First-principles data

CoAl [Pm-3m, #221], site-exchange disorder, long-range order 0.91, with 1 for full order and 0 for random, initialized ferromagnetically, frozen ions, averaged over crystal directions / r²SCAN + Kubo-Greenwood on PBEsol geometries (remark: not checked against measurements; from only two cells; a cell was relaxed with other moments than it ended with; this functional tends to overestimate metals' moments) / residual resistivity of one spin channel alone (spin parallel to the starting moments): 130 μΩ cm / residual resistivity of one spin channel alone (spin antiparallel to the starting moments): 600 μΩ cm
Ni3Al [Pm-3m, #221], aluminum atoms randomly occupying nickel lattice sites, defect site fraction 2.9/100 overall, 4% on Ni sites, FM initial guess, static ions, mean over x, y and z / LDA + Kubo-Greenwood on PBEsol geometries (remark: the extrapolation to zero broadening is over 20% unsure; may be somewhat high, as the method gives the perfect crystal a resistivity too; spin-orbit coupling, which is left out, would probably raise it; any ferromagnetism of this host is weak, and may not be real) / residual resistivity of one spin channel alone (spin parallel to the starting moments): 46 μΩ cm / residual resistivity of one spin channel alone (spin antiparallel to the starting moments): 51 μΩ cm
Cr3Si [Pm-3n], randomly placed Si atoms on Cr sites, 6.2 per 100 lattice sites, or 8% of the Cr sites, begun with parallel moments, atoms at rest, averaged over directions / r²SCAN + Kubo-Greenwood on PBEsol geometries (remark: some moments ended antiparallel, which may not be the lowest order; this functional tends to overestimate metals' moments) / residual resistivity of one spin channel alone (spin parallel to the starting moments): 150 μΩ cm / residual resistivity of one spin channel alone (spin antiparallel to the starting moments): 160 μΩ cm
amorphous solid Ni45Al30O25, MQ model, initial moments aligned, static atoms / LDA + Kubo-Greenwood on PBEsol geometries (remark: the same calculation in PBEsol missed its lab check on glasses; its elements have begun to separate, so it may depend on the cell's size; a learned potential made the glass) / residual resistivity of one spin channel alone (spin parallel to the starting moments): 440 μΩ cm / residual resistivity of one spin channel alone (spin antiparallel to the starting moments): 470 μΩ cm